## Ge2SbScTe5 [P3m1]
rVV10 results
ΔHf: -0.40 eV per atom